Computed values

HSE gives Hg3PbS3Te [Pmn21] a cell volume per atom of 29.3 Å³ per atom.